[r2SCAN on HSE06 geometries] Si, S-B pair (SSi–BSi), charge 0, spin 1/2, about C3v symmetry, nucleus: Si with 4 Si at 2.35 to 2.36 Å, 5.58 Å from the atom with the most spin, mean of 3 alike (remark: probably depends on the cell's size): site spin magnetisation (Voronoi-cell integration) = 0.013 electrons